DFT results

Crystal & Space group & Case & Method & Remark & Result \\
\hline
Ba2PtZrO6 & Fm-3m & K on Ba's site, in the growth that favours it most & r²SCAN with HSE06 band edges & further charges may be stable & formation energy with Fermi level at valence band top (charge -1) 1.42 eV \\
ZrNb3(PO4)6 (10-14) surface & R3 & outermost layer O, subsurface 3 O, from the bulk band edges & DFT-r2SCAN & - & ionization potential 6.4 eV \\
CuSi2P3 & Cc & O on P's site, site 4a at 0.12 0.08 0.37, in the growth that favours it most & r²SCAN with HSE06 band edges & - & formation energy with Fermi level at valence band top (charge +1) 1.54 eV; formation energy with Fermi level at valence band top (charge 0) 2.48 eV; formation energy with Fermi level at valence band top (charge -1) 3.80 eV \\
Ga0.938V0.062N & P63mc & statistically disordered mixed crystal & DFT-r2SCAN & - & mean sizes of spin moments in atomic spheres (V) 1.47 μB \\